Calculated properties

orthorhombic Mn1 Mo2 Ti1 V4 in Pmmn, -2.4% biaxial strain in the (001) plane | DFT (r2SCAN) | density of states within about 0.4 eV of the Fermi energy 1.029 states/eV per atom | ΔE vs. the undeformed cell 13.73 meV per atom | average in-plane stress (tensile positive) -6.175 GPa
ZrNi2In5 in I4/mmm, +1.5% biaxial strain in the (001) plane | vdW-DF2 | density of states within about 0.2 eV of the Fermi energy 0.474 states/eV per atom | ΔE vs. the undeformed cell 2.591 meV per atom | average in-plane stress (tensile positive) 1.273 GPa
orthorhombic Ge4 Hf1 Ni4 Zr2 in Immm, -1% uniaxial strain along [100] | hybrid DFT (HSE06) | theoretical energy band gap 0.00 eV
trigonal C3 Mo2 Ta4 in P3m1 | PET-OMat-S (machine-learned potential) | formation energy per atom -0.48 eV/atom
trigonal Hf5 Se9 Te1 in P3m1 | r²SCAN+D3(BJ) | density of states within about 0.4 eV of the Fermi energy 0.150 states/eV per atom
orthorhombic Cd3 Cu2 In1 Mg2 in C222 | hybrid DFT (HSE06) | density of states within about 0.2 eV of the Fermi energy 0.244 states/eV per atom
hexagonal close-packed Ni, +0.75% shear strain between [0001] and [1-100] | EAM (force field) | ΔE vs. the undeformed cell 0.093 meV per atom | shear stress 0.364 GPa
rhombohedral Ba1 Ge1 O8 S2 in R3̄m | hybrid DFT (HSE06) | theoretical energy band gap 5.22 eV